{"formula": "Rh(CH2CHCHCH2)Cp adsorbed on Rh(111) precovered with 12.7 H per nm²", "case": "in-plane cell area 1.57 nm²", "xc": "r2SCAN+rVV10//rev-vdW-DF2", "remark": "the same calculation in rev-vdW-DF2 missed its lab check on clean surfaces; the slab's lower magnetic state isn't used", "formation energy (against Rh(CH2CHCHCH2)Cp(g)) [eV]": -2.32, "change in adsorption energy relative to the clean surface (positive = weaker binding) [eV]": 0.97}
{"formula": "CH2OH on CH3-precovered Ru(0001) (5.9 CH3/nm²)", "case": "in-plane cell area 1.02 nm²", "xc": "optB88-vdW//rev-vdW-DF2", "remark": "the same calculation in rev-vdW-DF2 missed its lab check on clean surfaces", "reaction energy to form it from the gases CH4, H2O and H2 [eV]": 0.84, "change in adsorption energy relative to the clean surface (positive = weaker binding) [eV]": 0.02}
{"formula": "adsorbed PF2 on Al-terminated Ni2Al3(10-11)", "xc": "optB88-vdW//rev-vdW-DF2", "remark": "the same calculation in rev-vdW-DF2 missed its lab check; some starts fell apart, so it may be short-lived", "reaction energy to form it from the gases HF, PH3 and H2 [eV]": -2.01}
{"formula": "CHOH on Mo(321) with preadsorbed ethylbenzene (1.2 molecules/nm²)", "case": "1.67 nm² cell, PhEt: ethylbenzene", "xc": "optB88-vdW//rev-vdW-DF2", "remark": "the same calculation in rev-vdW-DF2 missed its lab check on clean surfaces", "reaction energy to form it from the gases CH4, H2O and H2 [eV]": 0.86}
{"formula": "NH2NH adsorbed at Ir(111) with 2.5 nm⁻² of pre-adsorbed Me-amd", "case": "1.61 nm² cell, Me-amd: N,N'-dimethylacetamidinate", "xc": "rev-vdW-DF2", "remark": "this method missed its lab check on clean surfaces", "formation energy with NH3(g) and H2(g) as reference states [eV]": 0.91}
{"formula": "ZrCpCl2 adsorbed on Al-terminated D023-ZrAl3(110)", "xc": "RPBE//rev-vdW-DF2", "remark": "the same calculation in rev-vdW-DF2 missed its lab check", "formation energy relative to Zr(s), CH4(g), HCl(g) and H2(g) [eV]": 1.93}
{"formula": "SiH2I on N(CH3)2-precovered (4.0 nm⁻²) Si-terminated tetragonal WSi2(112)", "case": "in-plane cell area 1.24 nm²", "xc": "r2SCAN+rVV10//rev-vdW-DF2", "remark": "the same calculation in rev-vdW-DF2 missed its lab check on clean surfaces", "reaction energy to form it from the gases SiH4, HI and H2 [eV]": -1.34}
{"formula": "germanium vacancy (V_Ge) near the interface of SiO2 with (001)-oriented Si0.5Ge0.5 biaxially strained to match silicon", "case": "3.3 Å within the Si0.5Ge0.5 at interface 2, 2×Ge + 2×Si bonds at the site, E_F = VBM(Si0.5Ge0.5), referenced to Ge", "xc": "DFT (r2SCAN)", "remark": "one site in one model; a nearby site is lower; a lower state of another sort isn't counted; includes a wider rearrangement of the stack; its rebonding leaves an atom further out short of a bond; not checked against measurements", "ΔE_f, charge state -2 [eV]": 4.42}
{"formula": "N vacancy near the interface of a Si3N4 layer on the polar faces of GaN", "case": "3.7 Å deep in a-Si3N4 on N-face GaN (000-1), interface 2, 3 Si neighbours, Fermi level at the GaN valence-band maximum, chemical potential from the N2 molecule", "xc": "DFT (r2SCAN)", "remark": "one site in one model; includes a wider rearrangement of the stack; not converged with the cell's size; not checked against measurements", "ΔE_f, charge state +3 [eV]": 0.13, "ΔE_f, charge state +2 [eV]": 0.46, "ΔE_f, charge state -1 [eV]": 3.03}